When a neutral vacant arsenic site (next to 3 Al and 1 Ga) in Ga3Al2P2As3 (space group Cm, No. 8) (30-atom host supercell) is calculated with MS-PBEl, the computed widest gap near the Fermi level is 0.629 eV and the computed gap between filled and empty levels is 0.124 eV.